Simulation summary

Compound; Space group; System; Functional; Result
Sc2ZrZn6; P6/mmm; -; HSE06; calculated electronic band gap 0.0 eV
orthorhombic tridymite (SiO2); C2221; uniaxial strain ε = -1% along [001]; PBEsol; wavenumber of the lowest-lying optical phonon at the Brillouin zone centre (negative if imaginary) 49.33 cm^-1